According to r²SCAN, Ac2AuAs2O [C2/m, no. 12] has a mean Bader basin volume (Ac) of 24.0 Å³, a mean Bader basin volume (Au) of 26.8 Å³, a mean Bader basin volume (As) of 28.1 Å³ and a mean Bader basin volume (O) of 15.3 Å³. At the r²SCAN level, Pt6CuSn [Fm-3m] shows a mean Bader basin volume (Pt) of 16.7 Å³, a mean Bader basin volume (Cu) of 10.5 Å³ and a mean Bader basin volume (Sn) of 12.7 Å³. At the r2SCAN+U level, RbNpO2(CO3) [Pmn2_1, no. 31] shows a mean Bader basin volume (Rb) of 27.6 Å³, a mean Bader basin volume (Np) of 15.7 Å³, a mean Bader basin volume (C) of 3.4 Å³ and a mean Bader basin volume (O) of 16.6 Å³. According to r²SCAN, CaRhIn4 [Pmma, no. 51] has a mean Bader basin volume (Ca) of 15.4 Å³, a mean Bader basin volume (Rh) of 21.9 Å³ and a mean Bader basin volume (In) of 25.2 Å³. According to r²SCAN, La3Cu4P4F2 [I4/mmm] has a mean Bader basin volume (La) of 19.8 Å³, a mean Bader basin volume (Cu) of 12.2 Å³, a mean Bader basin volume (P) of 21.1 Å³ and a mean Bader basin volume (F) of 12.5 Å³. At the r²SCAN level, CsHB2P2O9 [P2_1/c, no. 14] shows a mean Bader basin volume (Cs) of 36.2 Å³, a mean Bader basin volume (H) of 1.1 Å³, a mean Bader basin volume (B) of 1.1 Å³, a mean Bader basin volume (P) of 2.7 Å³ and a mean Bader basin volume (O) of 15.6 Å³. According to r2SCAN+rVV10, C10H18N4O2 [P2_12_12, no. 18] has a mean Bader basin volume (C) of 7.3 Å³, a mean Bader basin volume (H) of 5.7 Å³, a mean Bader basin volume (O) of 18.6 Å³ and a mean Bader basin volume (N) of 12.0 Å³. At the r2SCAN+U+rVV10 level, MnAl2Br2Cl6 [C2/m, no. 12] shows a mean Bader basin volume (Mn) of 11.8 Å³, a mean Bader basin volume (Al) of 4.7 Å³, a mean Bader basin volume (Br) of 36.6 Å³ and a mean Bader basin volume (Cl) of 33.7 Å³.